Crystal	Symmetry	Case	Functional	Remark	Result
Ti3TaRu4	#123	-	DFT-r2SCAN	-	unit-cell parameter a 3.089 Å; cell length c 12.36 Å
InGa3N2As2	#8	(010) surface, 3.6 Å film	DFT (LDA)	-	electron affinity χ 3.62 eV
LaPt	Fm-3m	(110) surface, 16.8 Å film	WC	-	density of states within about 0.2 eV of the Fermi energy 0.599 states/eV per atom
Ga6N3P2As	Pm	neutral N vacancy (site 1 of 3), 24-atom cell, from the pure elements	DFT (LDA)	doubtful: it includes the strain energy of another functional's geometry	formation enthalpy 2.63 eV